Computed values

Within DFT-PBEsol, the ordered Sn0.25Si0.75 (100) surface [Pmmn] (12.1 Å layer with hydrogen surface passivation) is found to have an IP of 4.63 eV.
Within DFT-PBEsol, a sheet of SiBiTe3 is found to have a conduction band minimum below the vacuum level of 3.91 eV.
Within BLYP, the (110) surface of HfRu2Ge [Fm-3m] (6.6 Å film) is found to have a vacuum work function of 3.66 eV.
the B2NP (100) surface [Pmn21] (slab thickness = 7.2 Å) was studied in MS0, where its calculated band gap equals 2.15 eV.
the Cu2Sn3 (0001) surface [P63/mmc] (slab thickness = 6.3 Å) was studied in DFT-HSE06 (remark: doubtful: it includes the strain energy of another functional's geometry), where its γ_surf equals 0.75 J/m2.
Within LDA (VWN), LaAlGe2 [P-3m1] is found to have a DOS within ~0.4 eV of EF of 0.368 states/eV per atom.
Ga substituting for Ni in L12 Ni3Sn [Pm-3m] (1 in 24) was studied in DFT (LDA), where its DOS within ~0.4 eV of EF equals 0.573 states/eV per atom.
Al at the In position (next to 1 P and 3 Sb) in ordered In0.5Ga0.5P0.5Sb0.5 [Cm] (1 out of 9) was studied in r2SCAN+SOC, where its energy of substitution equals -0.43 eV.
A neutral La vacancy (16-fold site) in La2Pd5Zn2 [P4/mmm] (supercell of 36 atoms) was studied in SOGGA, where its DOS within ~0.4 eV of EF equals 0.381 states/eV per atom.
Within HISS+SOC, the ordered Ca2NBr0.5I0.5 (11-20) surface [R-3m] (slab thickness = 9.3 Å) is found to have a calculated band gap of 2.22 eV.
A (100) slab of Ca4GeS5 (thickness: approx. 9 Å, indexing: ordered cell, substitution: Cd for outermost Ca) was studied in DFT-PBEsol, where its calculated band gap equals 1.25 eV.
Within BEEF-vdW, Sn2Pb19S15Se6 [P1] (closely spaced impurity pair) is found to have a calculated maximum bandgap in the neighbourhood of the Fermi energy of 0.300 eV and a calculated electronic gap between occupied and empty levels of 0.300 eV.
A (001) slab of dysprosium monoselenide (DySe) (roughly 12 angstroms thick) was studied in DFT-PBEsol, where its net magnetic moment μ equals 2.21 Bohr magnetons per atom.
Within optPBE-vdW, the Rh2AgGa2 (100) surface [P4/mbm] (slab thickness = 10.6 Å) is found to have a calculated band gap of 0.00 eV.
Se at the Te position (6-fold site) in dipotassium tritelluride (K2Te3) [Pnma] (1 out of 24) was studied in DFT-PBEsol, where its energy of substitution equals 0.02 eV.
Mn at the W position (next to 2 Mo, 4 Pt and 6 W) in ordered W1.5Mo1.5Pt [P4mm] (1 out of 12) was studied in r2SCAN+rVV10, where its DOS within ~0.4 eV of EF equals 0.762 states/eV per atom, its spin polarization around the Fermi energy equals -3.38 %, its total spin magnetic moment of the cell equals 2.596 μ_B and its maximum spin magnetic moment on a single atom equals 3.329 μ_B.